Calculated properties

AuAl2 (Fm-3m, No. 225), CaF2-type, under uniaxial tensile stress along [100] by DFT (r2SCAN) (remark: past the first instability in r2SCAN) -> transverse strain along [010] at 32.5% tensile strain -8.7 %, transverse strain along [010] at 35% tensile strain -9.1 %, transverse strain along [010] at 37.5% tensile strain -9.5 %, transverse strain along [010] at 40% tensile strain -10.0 %
W (Im-3m, No. 229), substitutional Al by r2SCAN + defect scattering theory (remark: spin-orbit coupling would change it) -> dilute-limit defect resistivity per at.% 8.11 μΩ cm per at.%
adsorbate-free In2O3(111) in the bixbyite structure, Cl atom (in ClMoO2; bonded to Mo) of reacted MoO2Cl2 (split into ClMoO2 (on In and O) and Cl (on In)), surface concentration Γ = 0.56 nm⁻² by r2SCAN ΔSCF on r2SCAN+rVV10 geometries (remark: its lab check passed, but had no case like this; other products may be lower) -> chlorine 2p3/2 ionisation energy referred to the adsorbate-free surface's vacuum level after calibration against a single measured line 205.20 eV
the aqueous equilibrium [SbF2(OH)2]⁻ + H2O ⇌ [SbF2(OH)3]²⁻ + H⁺ by r2SCAN-D4/SMD//B3LYP-D4 with no outer waters and a literature proton hydration energy (remark: the same calculation in ωB97M-V/SMD missed its lab check; the method's mean absolute error on like measurements is 4.0 log units) -> acidity constant pK_a at 25 °C 23.0
an extra Ba atom in fluorosilicate glass (SiOF) with 7% F, mean over cells' lowest sites by HSE06 on r2SCAN geometries (remark: not checked against measurements; the glass is a bond-switching model) -> (+2/0) transition level above the valence band 5.08 eV
hydroxylated α-Al2O3(0001), with 15.3 bridging OH per nm², band of the skeletal bend at CH bonded to two C (mixed with the skeletal bend at C bonded to three C; one mode per cell) at the reacting site after the step O-H* + Hf(MeCp)2Me(OMe) → O-Hf(MeCp)2(OMe)* + CH4, 1.4 nm² cell by DFT-PBEsol (remark: not checked against measurements; the product may have lower forms) -> IIR per cell (E ⊥ surface) 1.6 km/mol
gas-phase reaction Al(N(CH3)2)2(hfac) → Al(N(CH3)2)2 + hfac, hfac: hexafluoroacetylacetonate by ωB97M(2)//PBE0-D3(BJ) (remark: not checked against measurements) -> ΔH_298K of reaction 567.6 kJ/mol
amorphous In-Ga oxide (In:Ga = 3:1), Ga atom (bonded to 4 O; 3.49 Å from the defect) at an O vacancy (charge +2; the missing O was bonded to 3 In and 1 Ga; nearest metals In at 2.4 Å, In at 2.4 Å, In at 2.7 Å, Ga at 3.0 Å and Ga at 3.5 Å) by DFT (r2SCAN) (remark: not checked against measurements; a learned potential made the glass; includes a lasting rearrangement of the glass; without the cell's charged background, about 0.2 eV higher per unit of positive charge; with the core hole its sign may differ) -> Ga 1s binding energy shift in the initial-state approximation, relative to the Ga mean in the pristine film -0.21 eV, defect-induced initial-state shift in the Ga 1s binding energy of the same atom 0.04 eV
adsorbate-free Ru (0001) facet, C atom (bonded to O and 2 C, and to Ru of the surface; one of 2 alike) of intact adsorbed acetylacetone (enol), surface concentration Γ = 0.99 nm⁻² by PBEsol ΔSCF on r2SCAN+rVV10 geometries (remark: its lab check passed, but had no case like this) -> EB(C 1s) (EF = 0, calibrated to one experimental line) 286.11 eV
amorphous ternary oxide containing gallium and zinc in a mole ratio of 2 to 1, O atom (bonded to 1 Ga and 3 Zn; 3.32 Å from the defect) at an O vacancy (charge 0; the missing O was bonded to 1 Ga and 2 Zn; nearest metals Zn at 1.3 Å, Ga at 1.8 Å, Zn at 2.8 Å, Ga at 3.0 Å and Zn at 3.1 Å) by HSE06 on r2SCAN geometries (remark: such values missed their lab check; a learned potential made the glass; includes a lasting rearrangement of the glass) -> C_Q(¹⁷O) 1.52 MHz
greenockite (CdS), Sn replacing Cd by DD-RSH-CAM (remark: a charge may not be stable) -> (+2/+1) double donor level above the valence band 1.91 eV, (+2/+1) double donor level below the conduction band 0.90 eV, (+1/0) donor level above the valence band 1.99 eV, (+1/0) donor level below the conduction band 0.82 eV
bare Si(100), with buckled dimers (p(2×2)), reaction MoCl5 → MoCl4* + Cl* (dissociative adsorption), in-plane supercell area 1.18 nm² by r2SCAN+rVV10 (remark: its electronic state is in doubt; other bonds change too) -> ZPE contribution to the overall reaction energy, from the separated reactants to the product 0.04 eV
the gas-phase dissociation AlH2(OSiMe3)⁻ → AlH(OSiMe3) + H⁻ by ωB97M-V//ωB97X-D3(BJ) (remark: not checked against measurements) -> energy change on dissociation at 0 K 2.99 eV
gas-phase reaction Si(nPr)Cl3 + NH3 → Si(nPr)Cl2(NH2) + HCl by ωB97M-V//PBE0-D3(BJ) -> ΔH_298K for the reaction 26.9 kJ/mol, ΔG_rxn at 298 K and 1 bar 26 kJ/mol, ΔG_rxn at 500 K and 1 bar 24 kJ/mol, ΔG_rxn at 700 K and 1 bar 22 kJ/mol
amorphous SiO2 with 4.1×10¹⁴ OH/cm², reaction O-H* + Ru(cymene)(chd) → O-Ru(chd)(cymene·H)* (Ru(cymene)(chd) = (1,3-cyclohexadiene)(p-cymene)ruthenium) at a full inhibitor layer of acetic acid (bound by AcOH + OH* → C2H3O2* + H2O; 3.4 per nm²), less one molecule per cell,, cell footprint 1.45 nm², gas pressure set to 10 Pa by transition-state theory on ωB97M-V//r2SCAN+rVV10 (remark: not checked against measurements; an unconfirmed saddle; one patch of a glass that a learned potential made; the slab has a lower form; with estimated vibrations) -> log10 of the surface reaction rate constant relative to the adsorbed state, k in s⁻¹, T = 250 °C -9.3
non-crystalline In–Ga–Zn oxide with [In]:[Ga]:[Zn] = 5:1:6, O atom (bonded to 1 In and 2 Zn at 2.00 to 2.05 Å), no defects, quench #4 by LAK on r2SCAN geometries (remark: such values missed their lab check; a learned potential made the glass) -> C_Q(¹⁷O) -3.71 MHz
gas-phase abstraction Ni(acac)2 + CH3 → Ni(CH3C(O)CHC(CH2)O)(acac) + CH4, acac: acetylacetonate by ωB97M-V//ωB97X-D3(BJ) -> Eckart tunnelling factor κ at 100 °C for the highest TS 7.5, Eckart tunnelling factor κ at 200 °C for the highest TS 3.3, Eckart tunnelling factor κ at 300 °C for the highest TS 2.2, Eckart tunnelling factor κ at 400 °C for the highest TS 1.8
gas-phase reaction Ge(tBu)Cl3 → GeHCl3 + Me2C=CH2 by ωB97M(2)//PBE0-D3(BJ) (remark: not checked against measurements) -> single-step enthalpy barrier at 298 K 367.8 kJ/mol
amorphous HfO2 with 6.7 OH per nm², Mo atom (bonded to 6 F, and to O of the surface) of intact adsorbed MoF6, coverage 0.84 per nm² by HSE06 ΔSCF on r2SCAN+rVV10 geometries (remark: its lab check passed, but had no case like this; one small patch, and a learned potential made the glass; partly dissociated, with a bond stretched by over 18%; its calibration, in a metal, may not carry over; a bond of the surface opens; less sure, as electrons probably drifted into a level that the hole pulls down; functionals disagree widely; less sure for a transition metal in a compound) -> molybdenum 3d5/2 ionisation energy referred to the adsorbate-free surface's vacuum level after calibration against a single measured line 239.98 eV
bare Pt(111), etch step ClF3(g) → ClF (on 1 Pt) + 2 F (each on 1 Pt) (ClF3 breaking its Cl-F bond), 1.07 nm² cell by r2SCAN+rVV10 (remark: not checked against measurements; its electronic state is in doubt) -> ΔE from the separated reactants to the product -3.47 eV
the gas-phase reaction ZnCl(NHiPr) → ZnCl(NH2) + propene by transition-state theory on PBE0-D3(BJ) (remark: not checked against measurements) -> common logarithm of the unimolecular rate coefficient in the high-pressure limit (s⁻¹), 200 °C -15.8, common logarithm of the unimolecular rate coefficient in the high-pressure limit (s⁻¹), 300 °C -10.7, common logarithm of the unimolecular rate coefficient in the high-pressure limit (s⁻¹), 400 °C -7.1
peroxide defect formed by hole self-trapping (charge state +2) in a-Ga2O3, on atoms within a few Å of an O site at the top of the valence band, originally bonded to Ga at 1.84 Å, Ga at 1.90 Å, Fermi level at the conduction band minimum, against the perfect film by HISS (remark: a learned potential made the glass; not checked against measurements, and a related check on crystals missed; one site in one model; includes a lasting rearrangement of the glass) -> ΔEf (charge +2) 5.72 eV
Si atom inserted into amorphous Cu50Ta50, seeded in the largest open-volume sites and relaxed, site-averaged by DFT (r2SCAN) (remark: not checked against measurements; a learned potential made the glass; other atoms move most in some hops) -> E_sol(TS) of the lowest-barrier hop, ref. bulk Si 0.11 eV
gas-phase reaction La(NEtMe)3 → LaH(NEtMe)2 + MeN=CHMe by ωB97M-V//PBE0-D3(BJ) (remark: not checked against measurements; the saddle lies below the separated products) -> single-step enthalpy barrier at 298 K 85.7 kJ/mol, one-step activation free energy at 298 K and 1 bar 87 kJ/mol, one-step activation free energy at 500 K and 1 bar 88 kJ/mol, one-step activation free energy at 700 K and 1 bar 88 kJ/mol
WC (P-6m2, No. 187), isolated 1.26 nm thick (10-10) slab, 10-atomic-layer slab, asymmetrically terminated, topmost layer C by PBEsol on rescaled r2SCAN geometries (remark: this method missed its lab check on elements' work functions) -> work function Φ averaged over both faces 5.40 eV
non-crystalline In–Ga–Zn oxide with [In]:[Ga]:[Zn] = 1:2:1, O atom (bonded to 2 In and 1 Ga; 3.21 Å from the defect) at an O vacancy holding one H (charge +1; as H on metal; the missing O was bonded to 1 In, 2 Ga and 1 Zn; nearest metals Ga at 1.8 Å, In at 2.0 Å, Ga at 2.5 Å, Zn at 2.6 Å and Ga at 3.7 Å) by LAK on r2SCAN geometries (remark: such values missed their lab check; a learned potential made the glass) -> C_Q(¹⁷O) 4.00 MHz
Hf0.5Zr0.5O2 with the monoclinic P21/c structure, Fe acceptors on 6.25% of the cation sublattice, O-site vacancies (1.56%) providing charge compensation, zero pressure, one Hf15Zr15Fe2O63 SQS by hybrid DFT (HSE06) (remark: not checked against measurements) -> average high-frequency dielectric constant ε∞ 4.42
wurtzite Al0.67Sc0.33N with Ga on 16.7% of the cation sites, (0001) film at -3% biaxial strain, one quasi-random Al24Sc16Ga8N48 cell, lowest unconstrained path found for polarization reversal in 48 formula units by DFT-PBEsol (remark: not checked against measurements) -> polarisation switching barrier 76.7 meV per formula unit
surface reaction AlCl3(ads) → AlCl2(ads) + Cl(ads) on NiAl(110) (Al/Ni termination, Al precoverage 12.8 nm⁻²), slab cell with a surface area of 0.94 nm² by harmonic transition-state theory on optB88-vdW//rev-vdW-DF2 (remark: the same calculation in rev-vdW-DF2 missed its lab check on clean surfaces' barriers; the barrier may be too high, as the path starts above the reactants' lowest state; the surface itself rearranges; may be too fast, as any rise to the separated fragments isn't counted) -> 200 °C forward rate constant, log10(k/s⁻¹) 7.1, 300 °C forward rate constant, log10(k/s⁻¹) 8.1, 400 °C forward rate constant, log10(k/s⁻¹) 8.8, log10 of the reactive sticking probability at 300 °C 0.0
non-crystalline In–Ga–Zn oxide with [In]:[Ga]:[Zn] = 4:2:3, Zn atom (bonded to 5 O; to 4 O without the defect; 3.58 Å from the defect) at an O vacancy holding one H (charge +1; as H on metal; the missing O was bonded to 2 In and 1 Ga; nearest metals Ga at 1.6 Å, In at 2.1 Å, In at 2.9 Å, In at 3.1 Å and Ga at 3.2 Å) by DFT (r2SCAN) (remark: not checked against measurements; a learned potential made the glass; without the cell's charged background, about 0.2 eV higher per unit of positive charge; with the core hole its sign may differ) -> Zn 1s binding energy shift in the initial-state approximation, relative to the Zn mean in the pristine film -0.42 eV, defect-induced initial-state shift in the Zn 1s binding energy of the same atom -0.25 eV
Cl interstitial in an amorphous In-Ga mixed oxide (In:Ga = 1:5 by moles of metal), charge -1, as a chloride ion, with Cl bonded to Ga at 2.38 Å, In at 2.70 Å by DFT (r2SCAN) (remark: a learned potential made the glass) -> highest harmonic wavenumber of the defect with the host atoms frozen 270 cm-1, net Bader charge of that chlorine atom -0.67 e
HfO2/SiO2 on Si(110), Si dangling bond (backed by three Si, a centre of the Pb family) near the interface, 0.9 Å into the Si from interface 1, the upper (110) face of Si against SiO2 by TASK (remark: one site in one model; one charge is only metastable; the same calculation in HSE06 failed its lab check) -> (0/-1) charge transition level above the Si VBM 1.19 eV